gas-phase reaction Te(OtBu)2 + H2O → Te(OH)(OtBu) + tBuOH | ωB97M-V (remark: not checked against measurements; the barrier from the reactants' complex may be much higher) | single-step enthalpy of the transition state relative to separated reactants at 298 K 58.7 kJ/mol | activation Gibbs energy ΔG‡ at 298 K and 1 bar for a single step, with separated reactants as the zero of energy 104 kJ/mol | activation Gibbs energy ΔG‡ at 500 K and 1 bar for a single step, with separated reactants as the zero of energy 136 kJ/mol | activation Gibbs energy ΔG‡ at 700 K and 1 bar for a single step, with separated reactants as the zero of energy 167 kJ/mol | entropic term ΔS‡ of the one-step barrier at 298 K and 1 bar, measured from separated reactants -153 J/(mol K)
gas-phase reaction AlH2(NEt2) → AlH2(NHEt) + C2H4 | ωB97M(2)//PBE0-D3(BJ) (remark: not checked against measurements) | single-step enthalpy barrier at 298 K 314.4 kJ/mol
reaction of Al(C₂H₅)₃ with SiH₄ to form Al(C₂H₅)₂(SiH₃) and C₂H₆ in the gas phase | r²SCAN-D4//ωB97X-D3(BJ) (remark: not checked against measurements) | enthalpy barrier at 298 K with respect to the free reactants on the singlet potential energy surface 88.8 kJ/mol
gas-phase reaction HfCl4 + Si(NH2)4 → Hf(NHSi(NH2)3)Cl3 + HCl, second reactant: a molecular model of an amino group; surface modeled: silicon nitride | r²SCAN-D4//ωB97X-D3(BJ) (remark: not checked against measurements; the saddle lies below the separated products; another of the model's groups binds in the highest saddle, which may lie too low) | enthalpy barrier at 298 K with respect to the free reactants on the singlet potential energy surface -16.1 kJ/mol
reaction AlH(CH₃)₂(g) + SiH₃N(CH₃)₂(g) → AlH(N(CH₃)₂)(CH₃)(g) + SiH₃CH₃(g) | ωB97M-V//ωB97X-D3(BJ) (remark: not checked against measurements) | enthalpy barrier at 298 K with respect to the free reactants on the singlet potential energy surface 4.7 kJ/mol
the gas-phase reaction Al(dmap)Cl2 → Al(CH3)Cl2 + CH3N(CH3)CH2CHO, dmap: 1-dimethylamino-2-propoxide | RPBE//PBE0-D3(BJ) (remark: the same calculation in ωB97M-V missed its lab check on main-group barriers) | single-step activation enthalpy at 298 K 259.0 kJ/mol
gas-phase reaction SiF4 + H2O → SiF3(OH) + HF | CCSD(T)//PBE0-D3(BJ) (remark: not checked against measurements; the barrier from the reactants' complex may be much higher) | single-step enthalpy of the transition state relative to separated reactants at 298 K 107.0 kJ/mol
gas-phase reaction SiMe3(OiPr) → SiHMe3 + Me2CO | PBE0-D3(BJ) (remark: not checked against measurements) | single-step enthalpy barrier at 298 K 279.0 kJ/mol | molar entropy of activation for one step at 298 K and 1 bar -10 J/(mol K)